{"formula": "isolated Ni atom dissolved in borosilicate glass (B/Si = 4/15)", "case": "midgap Fermi level", "xc": "HSE06 on r2SCAN geometries", "remark": "not checked against measurements; the glass is a bond-switching model", "lowest-energy charge state [e]": 1}
{"formula": "a-Al2O3 (7.2 OH/nm²)", "case": "F atom (in a molecule with no bond to the surface; bonded to C; F-C 1.31 Å; one of 4 alike) of intact adsorbed hexafluorobutadiene, adsorbate coverage of 0.90 per nm²", "xc": "r2SCAN ΔSCF on r2SCAN+rVV10 geometries", "remark": "its lab check passed, but had no case like this; one small patch, and a learned potential made the glass; the surface is metastable, as it has a lower form", "F 1s binding energy (referenced to the vacuum level of the adsorbate-free surface, calibrated to one measured line) [eV]": 693.50}
{"formula": "decomposition of adsorbed Mo(HCl)(NH) to adsorbed Mo(NH) and HCl over the Mo/N-terminated (001) surface of β-Mo2N", "xc": "harmonic transition-state theory on rev-vdW-DF2", "remark": "this method missed its lab check on barriers", "log10 of the forward rate constant in s⁻¹ at 200 °C": 8.9, "log10 of the forward rate constant in s⁻¹ at 300 °C": 9.5, "log10 of the forward rate constant in s⁻¹ at 400 °C": 10.0}
{"formula": "Hf (hafnium metal)", "sg": "#194", "case": "vacancy-mediated migration of Cd, occupying the Hf lattice site, associated with a missing Hf atom", "xc": "RPBE on r2SCAN geometries", "remark": "not checked against measurements", "in-plane migration barrier, (001) plane [eV]": 0.88, "upper bound on the migration barrier for three-dimensional diffusion [eV]": 1.04, "highest saddle-point energy for solute jumps, relative to the most stable solute–vacancy pair [eV]": 0.88, "vacancy–solute binding energy, positive for attraction [eV]": 0.10}